Task: estimate the ωB97M-V/SMD//B3LYP-D4 result for aqueous-phase Ge–H bond breaking induced by OH⁻ in the GeH2(SiH3)–H cluster representing SiGe (adduct-free direct pathway, 1 M etchant, 3 added explicit waters) (remark: this method missed its lab check; the change with temperature is unreliable; ωB97M-V's barriers for Ge and SiGe are far above those from measured etch rates).
Answer: Gibbs energy barrier at 80 °C (largest rise from the reactants or any minimum reached first) 130.1 kJ/mol and log10 of the Eyring rate per bond in s⁻¹ (80 °C, 1 mol/L of etchant) -6.4

Q: What does HSE06 on r2SCAN+rVV10 geometries give for monoclinic P21/c HfO2 doped with 6.25% Ti on the cation sites (on a (001) polar-phase template at -1% epitaxial strain, in its own energetically favored orientation, one Hf30Ti2O64 quasirandom configuration) (remark: not checked against measurements)?
A: The calculated band gap (counting any defect levels) is 4.8 eV.